First-principles data

We ran HSE06 on Cs$_{2}$NaAuF$_{6}$ [I4/mmm, #139] and found that its calculated band gap E$_{g}$ is 3.25 eV. When chalcopyrite CuBSe$_{2}$ is calculated with HSE06, the calculated band gap E$_{g}$ is 2.39 eV. We ran HSEsol on RbTaTe$_{3}$ [P6$_{3}$/mmc, #194] and found that its calculated band gap E$_{g}$ is 0.00 eV. When BaCaMn$_{2}$O$_{6}$ [C222$_{1}$, #20] is calculated with r²SCAN+U, the calculated band gap E$_{g}$ is 2.43 eV. In the lab, Tl3PS4 (Pnma) shows a band gap of 2.2 eV (from P K emission and absorption edges, error 0.3 eV, X-ray emission and absorption). When Tl$_{3}$PS$_{4}$ [P-1, #2] is calculated with an optimally tuned hybrid with spin-orbit coupling, the calculated band gap E$_{g}$ is 2.80 eV. We ran HSE06 on AgAuPS$_{3}$ [C2, #5] and found that its calculated band gap E$_{g}$ is 1.61 eV. When ordered Mg$_{0.5}$Hg$_{0.5}$Te [Pmc2$_{1}$, #26] is calculated with r²SCAN+rVV10, the calculated band gap E$_{g}$ is 1.12 eV. When KV$_{3}$Te$_{3}$ [P-6, #174] is calculated with GGA-PBEsol, the calculated band gap E$_{g}$ is 0.00 eV. When Ba$_{2}$PtO$_{3}$ [Immm, #71] is calculated with HSE06, the calculated band gap E$_{g}$ is 1.70 eV. When BiSbO3 [Imma] is calculated with GGA-PBE, the calculated band gap E$_{g}$ is 2.62 eV. When Cr$_{4}$Pt$_{3}$Ge [P4/mmm, #123] is calculated with GGA-PBE, the calculated band gap E$_{g}$ is 0.00 eV. When NaSbTeO$_{6}$ [P2$_{1}$, #4] is calculated with r²SCAN, the calculated band gap E$_{g}$ is 1.85 eV. We ran HSE06 on Ba$_{2}$ZrGeO$_{6}$ [P6$_{3}$/mmc, #194] and found that its calculated band gap E$_{g}$ is 5.19 eV. When Mg(HSO$_{4}$)$_{2}$ [C2/c, #15] is calculated with HSE06+D3, the calculated band gap E$_{g}$ is 7.89 eV. When Cs2O (R-3m) is measured, the band gap is 2.1 eV (n-type, approximate). When Cs2O [Fd-3m] is calculated with HSE06, the calculated band gap E$_{g}$ is 2.21 eV. When CsHgOBr [Cmcm, #63] is calculated with HSE06, the calculated band gap E$_{g}$ is 3.59 eV. We ran HSE06 on La$_{2}$Si$_{2}$O$_{7}$ [C2/m, #12] and found that its calculated band gap E$_{g}$ is 6.23 eV. When RbAu$_{3}$S$_{2}$ [P-3m1, #164] is calculated with DD-r²SCANH with spin-orbit coupling, the calculated band gap E$_{g}$ is 2.57 eV. We ran r²SCAN on CaAl$_{3}$ [Pm-3m, #221] (treated as non-magnetic) and found that its calculated band gap E$_{g}$ is 0.00 eV. When TlBiO$_{2}$ [P2$_{1}$/m, #11] is calculated with HSE06, the calculated band gap E$_{g}$ is 1.92 eV. We ran r²SCANh on AgPS3 [C2/m] and found that its calculated band gap E$_{g}$ is 2.27 eV. When CsSbClF$_{3}$ [I-42m, #121] is calculated with r²SCAN+rVV10, the calculated band gap E$_{g}$ is 4.02 eV. We ran HSE06 on Na$_{8}$O(PO$_{4}$)$_{2}$ [R-3, #148] and found that its calculated band gap E$_{g}$ is 3.68 eV. When CsCdSbSe3 [Ama2] is calculated with HSE06, the calculated band gap E$_{g}$ is 2.67 eV. As measured, Cs2CuSbCl6 (double perovskite, Fm-3m) has an optical gap of 1.5 eV (film, 298 K, direct, UV-Vis Tauc plot). We ran HSE06 on Cs$_{2}$CuSbCl$_{6}$ [Fm-3m, #225] and found that its calculated band gap E$_{g}$ is 1.85 eV. When RbCu$_{3}$O$_{2}$ [C2/c, #15] is calculated with HSE06, the calculated band gap E$_{g}$ is 2.77 eV. We ran PBE0 on monoclinic Na$_{2}$CO$_{3}$ and found that its calculated band gap E$_{g}$ is 6.57 eV. We ran r²SCAN on Sr$_{2}$SiO$_{3}$(CO$_{3}$) [P2$_{1}$, #4] and found that its calculated band gap E$_{g}$ is 5.40 eV. When BiI3 (R-3) is measured, the optical gap is 1.73 eV (298 K, optical absorption). When rhombohedral BiI$_{3}$ [R-3, #148] is calculated with HSE06+D3, the calculated band gap E$_{g}$ is 3.03 eV. When BeGaBS$_{4}$ [I-4, #82] is calculated with DD-r²SCANH with spin-orbit coupling, the calculated band gap E$_{g}$ is 3.60 eV. We ran HSE06 on CsMg$_{2}$F$_{5}$ [Imma, #74] and found that its calculated band gap E$_{g}$ is 6.97 eV. When Na$_{3}$LaI$_{6}$ [C2, #5] is calculated with DD-r²SCANH with spin-orbit coupling, the calculated band gap E$_{g}$ is 5.12 eV.